{"formula": "amorphous Al2O3 with 7.2 F per nm²", "case": "surface O atom (bonded to Al, and to C of the adsorbate; 2.0 Å below the adsorbate-free surface's top heavy atom) beside reacted CF2 (split into CF (on Al and O) and F (on Al)), coverage 0.90 per nm²", "xc": "r2SCAN+rVV10", "remark": "one small patch, and a learned potential made the glass; the surface is metastable, as it has a lower form; other products may be lower", "O–Al bond length [Å]": 1.86, "O(surface)-C(adsorbate) bond distance [Å]": 1.23}